Calculated properties

| crystal | system | theory | lowest boron–carboxyl oxygen Wiberg bond order | maximum bond order (Wiberg) between B and a coordinated carboxyl O | WBI(B–OH) | B–OH₂ bond order (Wiberg) |
|---|---|---|---|---|---|---|
| [B(C₂H₃O₂)₂(OH)(H₂O)] (solvent: water) | tetrahedral, singlet, ligand bound by 2 carboxyl O; ligand, in any protonation state: acetate | ωB97M-V/SMD//B3LYP-D4 with no outer waters | 0.72 | 0.73 | 0.94 | 0.56 |